Q: What does HSE06+BSE give for orthorhombic AlPO₄ (Cmmm)?
A: The refractive index at 589 nm including excitonic effects is 1.824.
Experimentally, AlPO4 (berlinite, hexagonal, P3121) has a refractive index of 1.529 (at 589 nm).

Task: estimate the HSE06+BSE result for ScInAlN3 (P3m1) (at 8 GPa).
Answer: refractive index at 589 nm including excitonic effects 2.757

Q: What does HSE06+BSE give for orthorhombic RbIO₃ (Pmn2₁)?
A: The refractive index at 589 nm including excitonic effects is 1.974.

Q: What does HSE06+BSE give for zinc-blende MgSe?
A: The refractive index at 589 nm including excitonic effects is 2.436.
When MgSe (halite type, Fm-3m) is measured, the refractive index is 2.48 (at 589 nm).

Task: estimate the G0W0+BSE result for cubic BaZrO₃ (-1% uniaxial strain along [001]).
Answer: refractive index at 589 nm including excitonic effects 2.239

Q: What does HSE06+BSE give for monoclinic In₂Si₂O₇ (C2/m)?
A: The refractive index at 589 nm including excitonic effects is 1.885.

Q: What does HSE06+BSE give for normal spinel MgAl₂O₄ (+1.6% uniaxial strain along [110])?
A: The refractive index at 589 nm including excitonic effects is 1.779.
Experimentally, unstrained MgAl2O4 (spinel, Fd-3m) has a refractive index of 1.72 (visible light).

Task: estimate the HSE06+BSE result for BiGaO3 (Cm) (+2% biaxial strain in the (001) plane).
Answer: refractive index at 589 nm including excitonic effects 2.368